Compound & Case & Functional & Remark & Bader charge on the attacked P atom [e] & net atomic charge of the leaving O from Bader analysis [e] & Bader charge of the molecule-derived Br [e] & Bader charge q(H) of the transferred atom [e] \\
\hline
Si28B6P4O75 glass (a borophosphosilicate with Si, B and P in the atomic proportions 14:3:2) & reaction P-O + HBr → P-Br + H-O of one molecule with one P-O bond, at one 1.56 Å bond picked for a low transition state, with the attacked P bonded to 4 O, and the leaving O to 1 B and 1 P at an angle of 110° to the bond, at the transition state & r²SCAN+rVV10 & the glass is a bond-switching model; other bonds change too; the highest of 3 saddles; a higher saddle may lie on the way & 3.24 & -1.38 & -0.28 & 0.63 \\